DFT results

With WC, we obtain for zinc blende SiGe ((111) in-plane biaxial strain of +0.5%) a total energy per atom referenced to zero strain of 0.652 meV/atom and a ⟨σ∥⟩ (tension positive) of 0.956 GPa. Calculations on Cu2 Se3 Sn1 Te1 Zn1 [#8] (ε_biax = +2.4% in the (001) plane, all other strains zero) with r2SCAN (remark: without LO-TO splitting) yield a highest optical phonon frequency at Γ of 206 1/cm. Calculations on Au1 Li2 Na1 O1 [#123] with SOGGA11 yield a hole conductivity effective mass (directional harmonic mean) of 0.130 m₀, a GH of 27.92 GPa, a polycrystalline Young's modulus (Hill) of 70.70 GPa, an elastic stiffness constant C11 of 94.28 GPa and an elastic stiffness constant C12 of 64.33 GPa. Calculations on Ag2 Cs1 K1 O4 [#5] with HSE06 yield a calculated band-gap energy of 2.94 eV. Calculations on Ga4In2PSb5 [P3m1] (-1.2% biaxial strain in the (11-20) plane) with MACE-MPA-0 (machine-learned potential) yield a lowest ω_opt(Γ) (< 0 if imaginary) of 24.84 1/cm. Calculations on Ir3 La1 Ni2 [#191] with optB88-vdW yield an enthalpy of formation of -0.48 eV per atom. With r2SCAN, we obtain for In1 Mg2 Zr1 [#123] (remark: doubtful) a ⟨vF⟩ of 4.517 10⁵ m/s. With rVV10, we obtain for InGeTe [C2/m] a calculated band-gap energy of 0.00 eV. With BEEF-vdW, we obtain for Cu1 Pd2 Sn4 [#166] (under an applied pressure of 1 GPa) an electronic density of states near the Fermi level (within about 0.2 eV) of 0.400 states/eV per atom. Calculations on Mn1 O1 Zr3 [#221] (ε_[110] = -3%, uniaxial) with HSE06 yield a mean atomic volume of 17.4 A^3/atom. With vdW-DF3-opt1, we obtain for C5 Mo2 Si3 [#160] a mean atomic volume of 11.4 A^3/atom. With PET-MAD-S 1.6+D3(BJ) (machine-learned potential), we obtain for AsSeCl [P3m1] (+1.5% biaxial strain in the (0001) plane) (remark: without LO-TO splitting) a highest optical phonon frequency at Γ of 271 1/cm. With PBEsol, we obtain for Nb1 Rb1 Se4 Tl2 [#121] a total (electronic + ionic) dielectric constant of 15.4. With GW (G0W0 from HSE06), we obtain for In2O3 [R-3] (+0.75% shear strain between [11-20] and [1-100]) a calculated lowest direct bandgap of 3.046 eV. When unstrained In2O3 (cubic, Ia-3) is measured, the band gap is 2.8 eV. With MACE-MPA-0 (machine-learned potential), we obtain for GdSnN [P4/nmm] (at 2 GPa) a mean atomic volume of 21.0 A^3/atom. With r2SCAN, we obtain for As5 B2 Ga3 [#160] (remark: without LO-TO splitting) a highest optical phonon frequency at Γ of 660 1/cm. With PBEsol, we obtain for Cd2 In1 Na1 S4 [#121] an elastic stiffness constant C33 of 52.37 GPa, an elastic stiffness constant C44 of 20.20 GPa, a Poisson's ratio (Hill) of 0.375, a longitudinal wave speed cL in a polycrystal of 4.058 km/s, a transverse acoustic velocity vT in polycrystalline form of 1.814 km/s and a Debye temperature (elastic) of 207.0 K. With r2SCAN, we obtain for SrSnO3 [Imma] (+2.25% shear strain between [010] and [100]) a lowest ω_opt(Γ) (< 0 if imaginary) of 58.59 1/cm, a mean clamped-ion dielectric constant of 3.972 and an isotropically averaged refractive index n(λ → ∞) of 1.993. With r2SCAN, we obtain for Ag1 V1 Zn2 [#123] (in the VAgAl2 lattice) an electronic density of states near the Fermi level (within about 0.2 eV) of 0.544 states/eV per atom, a ⟨vF⟩ of 4.262 10⁵ m/s, a polarization-averaged intraband plasma energy of 4.571 eV, a Drude ħω_p (ab-plane component) of 4.803 eV, an intraband plasma energy for polarisation parallel to the c axis of 4.066 eV and a ρ0λ averaged over transport directions of 12.59 10⁻¹⁶ Ω m². With BEEF-vdW, we obtain for Bi4 Se5 Te1 [#8] an enthalpy of formation of -0.38 eV per atom. Calculations on In5AlAs6 [R3] with r2SCAN yield a lowest ω_opt(Γ) (< 0 if imaginary) of 45.16 1/cm. With HSE06, we obtain for Cd1 Mg1 Se2 [#160] a mean atomic volume of 27.7 A^3/atom. Calculations on Co4 Ga1 Y1 [#216] with r2SCAN yield a lowest ω_opt(Γ) (< 0 if imaginary) of 104.2 1/cm. Calculations on Nb1 Ru3 Ta1 [#63] with HSE06 yield a mean atomic volume of 15.5 A^3/atom. Calculations on BaCaAgAuBi2 [C2/m] with r2SCAN (remark: doubtful: it includes the strain energy of another functional's geometry) yield an enthalpy of formation of -0.77 eV per atom. With SevenNet-l3i5 (machine-learned potential), we obtain for Ir2AgZn4 [Cmmm] a GH of 39.32 GPa, a polycrystalline Young's modulus (Hill) of 107.9 GPa, a Poisson's ratio (Hill) of 0.372, a longitudinal wave speed cL in a polycrystal of 4.156 km/s, a transverse acoustic velocity vT in polycrystalline form of 1.873 km/s and a Debye temperature (elastic) of 249.8 K. With r2SCAN, we obtain for Ac1 Rb2 Se4 Y1 [#10] a mean atomic volume of 33.7 A^3/atom. With AM05, we obtain for Au3 Co1 [#123] (remark: not the ground state) an electronic density of states near the Fermi level (within about 0.2 eV) of 1.097 states/eV per atom, a ⟨vF⟩ of 2.966 10⁵ m/s, a near-EF spin polarization of -72.51 % and a maximum local spin moment of 1.778 Bohr magnetons. Calculations on Sc2Se3 [Immm] (+1% uniaxial strain along [010]) with r2SCAN yield a lowest ω_opt(Γ) (< 0 if imaginary) of 76.64 1/cm. Calculations on Ba1 Hf2 La1 O6 [#123] with PBEsol yield an electronic density of states near the Fermi level (within about 0.2 eV) of 0.420 states/eV per atom, a GH of 53.92 GPa, a polycrystalline Young's modulus (Hill) of 146.7 GPa, an elastic stiffness constant C11 of 331.9 GPa, an elastic stiffness constant C12 of 97.33 GPa and an elastic stiffness constant C13 of 91.42 GPa. Calculations on RuAl2 [I4/mmm] with PET-OMAD-S (machine-learned potential) (remark: without LO-TO splitting) yield a highest optical phonon frequency at Γ of 429 1/cm. Calculations on Cu3 S2 Sn2 [#166] with r2SCAN yield a mean atomic volume of 17.8 A^3/atom.